Simulation summary

LiGaSi2As4 (space group I-4) | r²SCAN | formation energy: -0.32 eV per atom
Zn2PN3 (space group Imm2) | r²SCAN | bulk modulus: 192 GPa
Nb6Mn6Ge3SiBAs (space group P3), double counting: fixed, bands: r2scan, kelvin: 600 | r²SCAN+DMFT at 600 K with a fixed double counting, paramagnetic | charge gap of the paramagnetic DMFT solution: 0.0 eV | maximum persistent local magnetic moment along one axis in the paramagnetic state (DMFT): 0.86 Bohr magnetons | largest DMFT instantaneous on-site magnetic moment (z component): 2.18 Bohr magnetons
TiRu3B2 (space group P-62m) | r²SCAN | formation energy: -0.47 eV per atom
MnFe2N3 (space group Imm2) | r²SCAN | maximum local magnetic moment: 3.08 Bohr magnetons | saturation magnetisation μ_0M_s: 0.00 T | magnitude of the spin polarization at the Fermi level: 0.00 % | min(E_non-FM) − EFM: -220 meV per magnetic atom
CuMo6Te8 (space group P-1), spin polarization neglected | r²SCAN | crystal density: 7.44 g/cm³ | E_coh per atom: 3.94 eV per atom | density of states at the Fermi energy: 0.456 per eV per atom
Ti3TaC4 (space group P4/mmm) | r²SCAN | formation energy: -0.95 eV per atom
CaOs2O6 (space group Pnma) | r²SCAN | cell volume per atom: 11.8 A^3/atom